When a Ti atom (in Cl3Ti; bonded to 3 Cl, and to 2 O and Ru of the surface) of reacted TiCl4 (split into Cl3Ti (on O and Ru) and Cl (on Ru)) on O(2×2)/Ru(0001) surface with hcp-site O at 1/4 ML coverage (adsorbate coverage of 0.99 per nm²) is calculated with PBEsol ΔSCF on r2SCAN+rVV10 geometries (remark: not checked against measurements; other products may be lower; less sure for a transition metal in a compound), the Ti 2p3/2 binding energy shift relative to Ti bonded to 4 Cl in gas-phase TiCl4, with the work function of the adsorbate-free surface added is -3.85 eV.
When a defect pair of C replacing N and Ge replacing Si in β-N4Si3 (q = +1, point group C1) is calculated with DFT-r2SCAN, the C-N bond distance at the defect site is 1.687 Å and the total spin magnetic moment is 0 μB.
We ran harmonic transition-state theory on optB88-vdW//rev-vdW-DF2 on the reaction Mo(acac)* → Mo* + acac* on Mo(110) (acac: acetylacetonate) (remark: the same calculation in rev-vdW-DF2 missed its lab check on barriers; the barrier may be far too high, as the path may not begin at the reactant's lowest pose) and found that its log10(kf/s⁻¹) at 200 °C is 6.8, its log10(kf/s⁻¹) at 300 °C is 7.8, its log10(kf/s⁻¹) at 400 °C is 8.5 and its common logarithm of the rate constant of the back reaction in s⁻¹ per site, at 300 °C and unit coverages is 5.8.
When a Cl atom (bonded to Al of the surface) of reacted SiH3Cl (split into SiH3 (on O) and Cl (on Al)) on bare α-Al2O3(0001) (coverage 0.73 per nm²) is calculated with r2SCAN+rVV10 (remark: other products may be lower), the adsorbate–substrate bond distance d(Cl–Al) is 2.14 Å and the height z (z = 0 at the top heavy atom of the adsorbate-free surface) is 2.6 Å.
When Al replacing Hf in monoclinic HfO2 (charge +1, spin 1, about C1 symmetry, nucleus: Hf with 7 O at 2.03 to 2.25 Å, 2.25 Å from the atom with the most spin) is calculated with DD-PBE0 on HSE06 geometries (remark: a lower, rearranged state exists), the spin density integrated over the atom's Voronoi cell is -0.020 electrons.
We ran DD-PBE0 on HSE06 geometries on a defect pair of Mg replacing Si and N replacing O in α-quartz O2Si in P3221 (charge +1, spin 1, about C1 symmetry, nucleus: O with 2 Si at 1.59 to 1.63 Å, 2.79 Å from the atom with the most spin) and found that its isotropic ¹⁷O hyperfine constant A_iso is -7.66 MHz, its ¹⁷O dipolar hyperfine coupling T (A∥ = a_iso + 2T) is -1.87 MHz, its ¹⁷O quadrupole coupling constant is -5.84 MHz and its spin density integrated over the atom's Voronoi cell is 0.020 electrons.
We ran LAK + Landauer transport on the hcp Ru(0001) / I4/mmm Pt2Si(112) junction (listed from the bottom up, matched at 15:4 surface cells, strained by up to 1.9%, close-packed rows parallel) (remark: the same calculation in r2SCAN missed its lab check on sharp joins of pure metals; an idealized interface) and found that its area-specific resistance is 1.60 fΩ m², its mean electron reflection probability for incidence from the lower Ru is 77.0 %, its ⟨R⟩ from the top Pt2Si side is 49.1 % and its ballistic Landauer conductance per unit area is 0.3942 ×10¹⁵ S/m².
We ran DD-PBE0 on (O2)_i in amorphous In–Ga–Zn–O (In:Ga:Zn = 1:3:6) (cavity-adjacent site, triplet η¹-O2 on Zn when q = 0, r(Zn–O) = 2.32 Å, terminal O not metal-coordinated) (remark: a learned potential made the glass; not checked against measurements, and a related check on crystals missed; one site in one model) and found that its (0/−) CTL below the CBM is 1.65 eV.